Computed values

| Formula | System | Theory | Remark | Ead (negative = bound) [eV] |
|---|---|---|---|---|
| Al(CH3)2Cl adsorbed on Al/Sc-terminated Al3Sc(111) precovered with 2.5 (MeCp) per nm² | A = 2.03 nm² | rev-vdW-DF2 | this method missed its lab check on clean surfaces; the surface itself rearranges; the layer rearranges into a higher form than its reference, and a lower one may exist; may include a further rebuilding of the surface | -0.92 |